clean (100)-oriented TiN surface, surface Ti atom (bonded to 5 N, and to C of the adsorbate; 0.1 Å below the adsorbate-free surface's top heavy atom; one of 2 alike) beside intact adsorbed benzaldehyde, θ = 0.86 nm⁻²
functional: PBEsol ΔSCF on r2SCAN+rVV10 geometries
remark: its lab check passed, but had no case like this; its calibration, in a metal, may not carry over
Ti 2p3/2 core-level binding energy (CLBE, Fermi-level reference, aligned to one measured peak): 454.87 eV